Calculated properties

Compound & Case & Method & Remark & Result \\
\hline
monoclinic HfO2(-111) hydroxylated to 2.3 bridged and 2.3 terminal OH groups/nm² & Cl atom (bonded to Si, and to Hf of the surface) of intact adsorbed SiCl2, coverage 0.76 per nm² & r²SCAN+rVV10 & at best metastable, as a reacted form is lower & Cl–Si bond length 2.40 angstrom; Cl(adsorbate)-Hf(surface) bond distance 2.68 angstrom; height z (z = 0 at the top heavy atom of the adsorbate-free surface) 1.0 angstrom \\
α-cristobalite SiO2(101) surface with 4.9 single silanol groups/nm² & reaction O-SiH2(NEt2)* + O → O-SiH2(NEtCHMe)* + OH (hydrogen abstraction by a radical; following O-H* + SiH2(NEt2)2 → O-SiH2(NEt2)* + HNEt2; the grafted Si is bonded to one O of the surface), 1.63 nm² cell & HSE06-D3(BJ)//r²SCAN+rVV10 & - & calculated thin-slab band gap with surface states for the starting surface 6.03 eV; highest occupied level of the slab relative to the vacuum level before the reaction -6.90 eV; lowest unoccupied orbital energy of the unreacted slab on the vacuum scale -0.88 eV; calculated E_LUMO − E_HOMO of the thin slab after the step (surface states counted, any volatile product removed) 2.73 eV; post-reaction HOMO level of the slab relative to E_vac (any gaseous by-product removed) -4.34 eV; energy of the slab's lowest unoccupied state relative to the vacuum level after reaction and removal of any gas-phase product -1.61 eV \\
F-bearing amorphous Al2O3, rearranged & one impact of a neutral 15 eV Ar atom, incident along the normal, aimed at a point 0.1 Å from the highest Al atom, on a line that passes 0.84 Å from F 1.3 Å above the top and 0.10 Å from Al at the top, slab at 0 K, at the moment of the greatest force on the projectile & r²SCAN molecular dynamics & one trajectory, not a mean; a learned potential made the glass & total force on the impinging particle 14.4 eV/Å; distance from the impinging particle to its closest fluorine neighbor 1.78 angstrom; projectile position along the inward surface normal, with the highest host atom as zero -2.66 angstrom; projectile KE 9.09 eV \\